Within PBEsol ΔSCF on r2SCAN+rVV10 geometries, a Mo atom (bonded to 6 C, and to 4 Mo of the surface) of intact adsorbed Mo(C6H6)2 on uncovered (110) face of molybdenum (θ = 0.89 nm⁻²) (remark: its lab check passed, but had no case like this; partly dissociated, with a bond stretched by over 18%; less sure for a transition metal in a compound) is found to have a core-level Mo 3d5/2 binding energy (from the Fermi level, calibrated to one measured line) of 227.52 eV and a core-level Mo 3d5/2 binding-energy shift (relative to the substrate's own line) of -0.38 eV.